Computed values

Br7Fr3Mn2 in I4/mmm by r²SCAN+U+rVV10 -> valence-band separation E_v1 − E_v2 within the VBM spin channel 0.00 eV
TbIr4B4 in P42/n by r2SCAN -> bare intraband plasma frequency ħω_p 2.48 eV, lowest principal unscreened plasma frequency 1.70 eV, lowest plasmon energy ħω_pl 21.65 eV, total solar absorptance of an opaque surface 51 %, visible light transmission (VLT) through a 10 nm film 23 %, hyperbolic spectral bandwidth Δ(ħω) 0.00 eV
MgZr5Ir6 in Immm by r2SCAN -> ε″ (interband, 0.5 eV) 47, ε″ (interband, 0.75 eV) 40, ε″ (interband, 1 eV) 32, ε″ (interband, 1.25 eV) 27, ε″ (interband, 1.5 eV) 27, ε″ (interband, 2 eV) 21
CdF6FeTl2 in Immm by r²SCAN+U -> Néel point 3.5 K, magnetic transition temperature from mean-field theory (MFT) 7.6 K, paramagnetic Curie temperature θ_p -19 K, magnon bandwidth W 1.8 meV, maximum magnon velocity 1.2 km/s, smallest spin wave velocity 0.27 km/s
Cu2O5Rb6 in Cm by r2SCAN -> formation energy per atom -1.12 eV atom⁻¹
LaNiIr in C2/m by r2SCAN -> lanthanum electric field gradient (V_zz) -13.6 ×10²¹ V/m², La-site field-gradient asymmetry parameter 0.54, La quadrupolar coupling constant C_Q (absolute value) 67.6 MHz, highest-frequency La NQR line 14.0 MHz, nickel electric field gradient (V_zz) 4.06 ×10²¹ V/m², Ni-site field-gradient asymmetry parameter 0.91
Bi2Cl7Se4 in P-1 by r²SCAN+rVV10 -> valence band DOS mass 5.0 m₀, effective DOS N_v (T = 300 K) 2.8e+20 cm^-3, energy separation between the two highest valence bands 0.00 eV
HgMgSe2 in P2_1/m by r²SCAN+rVV10 -> minimum mercury–selenium bond distance d_min 2.51 Å, minimum magnesium–selenium bond distance d_min 2.68 Å
Li2MnBr6 in P-31m by r²SCAN+U+rVV10 -> width of the fully spin-polarized energy window below the VBM 0.10 eV, opposite-spin CBM relative to the overall CBM 2.25 eV
C28H22Cl2N4O8Re2 in P-1 by r²SCAN+rVV10 -> effective mass of electrons 44.00 m₀
Ba3H12Ir2 in P-3m1 by r2SCAN -> elastic tensor component C11 64.2 GPa, elastic tensor component C12 29.3 GPa, elastic tensor component C13 23.2 GPa, elastic tensor component C33 54.1 GPa, elastic tensor component C44 16.9 GPa, elastic tensor component C14 -5.7 GPa
As3Cu4GeSr2 in P-4m2 by r2SCAN -> volume 18.5 Å^3/atom
GeSc4Se2Te in P2/m by r2SCAN -> formation energy per atom -1.50 eV atom⁻¹
Mn2CoAl in P4mm by r2SCAN -> g(E_F) 0.52 per eV per atom
GeSbY2 in Cmcm by r²SCAN+rVV10 -> g(E_F) 0.33 per eV per atom
Al2GaLa6 in Immm by r2SCAN -> average Bader charge of La 0.77 e, average Bader charge of Ga -1.83 e, average Bader charge of Al -1.38 e